CaNi₂O₃(O₂) (space group #59); r2SCAN+U; one-dimensional rms displacement of Ca atoms at 298 K: 0.100 angstrom; one-dimensional rms displacement of Ni atoms at 298 K: 0.071 angstrom; one-dimensional rms displacement of O atoms at 298 K: 0.090 angstrom
Cu(IO₃)₂·2H₂O (space group #14); r2SCAN+rVV10; one-dimensional rms displacement of Cu atoms at 298 K: 0.105 angstrom; one-dimensional rms displacement of H atoms at 298 K: 0.162 angstrom; one-dimensional rms displacement of I atoms at 298 K: 0.094 angstrom; one-dimensional rms displacement of O atoms at 298 K: 0.122 angstrom
double perovskite Ca₂ScNbO₆; r2SCAN meta-GGA; one-dimensional rms displacement of Ca atoms at 298 K: 0.084 angstrom; one-dimensional rms displacement of Sc atoms at 298 K: 0.063 angstrom; one-dimensional rms displacement of Nb atoms at 298 K: 0.057 angstrom; one-dimensional rms displacement of O atoms at 298 K: 0.082 angstrom
BaYAgSe3 (space group Cmcm); r2SCAN+rVV10; one-dimensional rms displacement of Ag atoms at 298 K: 0.122 angstrom; one-dimensional rms displacement of Ba atoms at 298 K: 0.114 angstrom; one-dimensional rms displacement of Y atoms at 298 K: 0.094 angstrom; one-dimensional rms displacement of Se atoms at 298 K: 0.099 angstrom